Calculated properties

Task: estimate the r²SCAN on r²SCAN+rVV10 geometries result for a surface Hf atom (bonded to 6 O and H, and to C of the adsorbate; 1.8 Å below the adsorbate-free surface's top heavy atom) beside intact adsorbed AlHMe2 on HfO2(-111) (monoclinic, hydroxylated, 2.3 terminal OH nm⁻² + 2.3 bridging OH nm⁻²) (coverage = 0.76/nm2) (remark: a bond of the surface opens).
Answer: ground-state Bader charge of Hf 2.63 e and net Bader charge of the core-ionized hafnium atom, core-hole charge included 2.76 e